At the r²SCAN+rVV10 level, Fm-3m VH2(110) on an I-42m V3S(101) substrate shows a work of separation of 3.40 J/m², a shortest distance across of 1.75 Å and a contact potential of -0.20 eV.

According to r²SCAN+rVV10, Pm-3m BaNbO3(100) on a Fd-3m TiW(100) [bcc (100)] substrate has a work of separation of 2.98 J/m², a shortest distance across of 1.99 Å and a contact potential of -1.54 eV.

At the r²SCAN+rVV10 level, Pm-3m BaNbO3(110) on a Pbcn MgTe2O5(110) substrate (remark: this method failed a lab check: work of separation) shows a work of separation of 2.28 J/m².

According to r²SCAN+rVV10, Fm-3m HoAs(100) on F-43m GaAs(100) (remark: this method failed a lab check: work of separation) has a work of separation of 1.22 J/m².

At the r²SCAN+rVV10 level, Fm-3m Cu(100) on a C2/m Al2O3(100) substrate (remark: this method failed a lab check: work of separation) shows a work of separation of 0.62 J/m².

According to r²SCAN+rVV10, Fm-3m Li2O(111) on a P63/mmc SrCuAs(0001) substrate has a work of separation of 1.01 J/m², a shortest distance across of 2.39 Å and an interface dipole of -1.08 eV.

According to r²SCAN+rVV10, the interface between Ir(111) and MgSiN2(100) (remark: this method failed its lab check) has a work of separation of 2.58 J/m², a work of adhesion (at most twice the metal's surface energy) of 2.58 J/m² and a contact angle of 96 degrees.

According to r²SCAN+rVV10, TiN(001) on NaF(001) (rock salt structure) (remark: this method failed a lab check: a work of adhesion's change between two substrates) has a work of separation of 0.33 J/m², a work of adhesion (at most twice the metal's surface energy) of 0.33 J/m² and a contact angle of 144 degrees.

According to r²SCAN+rVV10, Pm-3m ScPd3(100) on a Cmcm TiSi2(010) substrate has a work of separation of 4.07 J/m², a shortest distance across of 2.34 Å and a contact potential of -0.48 eV.

According to r²SCAN+rVV10, Fm-3m NbN(100) on an I4/mmm Y2BiO2(103) substrate has a work of separation of 1.52 J/m², a shortest distance across of 2.12 Å and a contact potential of -0.84 eV.

At the r²SCAN+rVV10 level, C2/c Lu2SiO5(10-1) on an I-42d AgAlTe2(101) substrate shows a work of separation of 0.67 J/m², a shortest distance across of 1.77 Å and an interface dipole of -0.49 eV.

According to r²SCAN+rVV10, P42/mnm IrO2(100) on an Ia-3 Gd2O3(110) substrate (remark: this method failed a lab check: work of separation) has a work of separation of 1.82 J/m².

According to r²SCAN+rVV10, P4/mmm BaNb4O6(100) on a Pna21 BiInO3(110) substrate (remark: this method failed a lab check: work of separation) has a work of separation of 2.37 J/m².

At the r²SCAN+rVV10 level, Pnma TiSi(210) on an Ia-3 AgSbF6(100) substrate (remark: this method failed a lab check: work of separation) shows a work of separation of 1.03 J/m².

According to r²SCAN+rVV10, P-4m2 AlInP2(112) [zincblende (110)] on an Imma NiFe2O4(100) [spinel (110)] substrate has a work of separation of 1.78 J/m², a shortest distance across of 1.77 Å and an interface dipole of -0.40 eV.

According to r²SCAN+rVV10, P63/mmc PtSb(10-11) on P42/mnm TiO2(100) (remark: this method failed a lab check: work of separation) has a work of separation of 0.57 J/m².

At the r²SCAN+rVV10 level, I4/mmm BaO2(001) on a Pm-3m PbTiO3(100) substrate shows a work of separation of 1.77 J/m², a shortest distance across of 2.01 Å and an interface dipole of -0.55 eV.

At the r²SCAN+rVV10 level, Fm-3m InTe(110) on a Pnma MoGe2(001) substrate shows a work of separation of 1.78 J/m², a shortest distance across of 2.73 Å and a contact potential of 0.10 eV.

At the r²SCAN+rVV10 level, P-3m1 PtTe2(0001) on I41/amd TiO2(101) (remark: this method failed a lab check: work of separation) shows a work of separation of 0.37 J/m².

At the r²SCAN+rVV10 level, P63/mmc Ru(0001) on a C2/m GaTe(20-1) substrate (remark: this method failed a lab check: work of separation) shows a work of separation of 1.14 J/m².

At the r²SCAN+rVV10 level, the interface between Cu(111) and Ni2Si(101) shows a work of separation of 3.45 J/m², a work of adhesion (at most twice the metal's surface energy) of 3.45 J/m², a contact angle of 30 degrees and a spacing of 1.77 Å.

According to r²SCAN+rVV10, Pm-3m FeNi3(110) on a P21/c HfO2(10-1) substrate (remark: this method failed a lab check: work of separation) has a work of separation of 2.02 J/m².

According to r²SCAN+rVV10, bilayer h-BN (remark: this method failed a lab check: work of separation) has a work of separation of 0.307 J/m².

According to r²SCAN+rVV10, Fm-3m TiC(100) on P63/mmc AuSn(10-11) has a work of separation of 1.90 J/m², a shortest distance across of 2.22 Å and a contact potential of 0.25 eV.